First-principles data

Crystal  Case  Method  Remark  ⁶⁷Zn quadrupole coupling constant (C_Q) [MHz]
amorphous ternary oxide containing gallium and zinc in a mole ratio of 1 to 2  Zn atom (bonded to 4 O; 3.95 Å from the defect) at an O vacancy holding two H (charge +2; as one H on metal and a hydroxyl; the missing O was bonded to 1 Ga and 3 Zn; nearest metals Ga at 1.7 Å, Zn at 2.3 Å, Zn at 2.8 Å, Zn at 3.0 Å and Zn at 3.4 Å)  HSE06 on r2SCAN geometries  such values missed their lab check; a learned potential made the glass; the sign means little, as η is near 1  -41.5